Computed values

Within r2SCAN meta-GGA, Ti2MoCu6 in P6/mmm, No. 191 is found to have an average DOS within approximately ±0.2 eV of the Fermi level of 0.391 states/eV per atom.

Within rVV10, NiS in R-3m, No. 166 is found to have an average DOS within approximately ±0.2 eV of the Fermi level of 0.808 states/eV per atom and a ⟨v_F⟩ of 3.642 10⁵ m/s.

Ag8Al in I4/mmm, No. 139 ((110) plane strained biaxially by +1.5%) was studied in DFT-LDA, where its average DOS within approximately ±0.2 eV of the Fermi level equals 0.286 states/eV per atom.

Within SCAN+rVV10, LaCo2Ge2 in I4/mmm, No. 139 is found to have an average DOS within approximately ±0.2 eV of the Fermi level of 0.614 states/eV per atom.

Within DFT-LDA, PtPdNi2Si2 in P4mm, No. 99 (uniaxial [001] strain of +1.6%, laterally clamped) is found to have an average DOS within approximately ±0.2 eV of the Fermi level of 0.164 states/eV per atom, an elastic strain energy of 3.768 meV per atom and a stress along the uniaxial loading direction (positive for tension) of 6.115 GPa.

Within r2SCAN+D3(BJ)-ATM, TiMoAl2 in Imm2 is found to have an average DOS within approximately ±0.2 eV of the Fermi level of 0.652 states/eV per atom and a ⟨v_F⟩ of 2.800 10⁵ m/s.

Sr2InSi in Amm2, No. 38 was studied in HSE06 hybrid DFT, where its average DOS within approximately ±0.2 eV of the Fermi level equals 0.250 states/eV per atom, its ⟨v_F⟩ equals 5.200 10⁵ m/s, its isotropic shear modulus μ (Hill approximation) equals 28.08 GPa, its Young's modulus (Voigt–Reuss–Hill average) equals 67.06 GPa, its Hill-averaged Poisson ratio equals 0.194 and its polycrystalline longitudinal sound velocity equals 4.243 km/s.

SrNiRuGe2 in I-4m2, No. 119 was studied in r2SCAN meta-GGA, where its average DOS within approximately ±0.2 eV of the Fermi level equals 0.324 states/eV per atom, its polarization-averaged intraband plasma energy equals 3.705 eV, its ω_p (basal plane) equals 3.388 eV, its intraband plasma frequency ω_p (E ∥ c) equals 4.269 eV, its direction-averaged resistivity scaling figure of merit (ρ_0λ) equals 20.80 10⁻¹⁶ Ω m² and its in-plane ρ_0 × λ (⊥ c) equals 22.72 10⁻¹⁶ Ω m².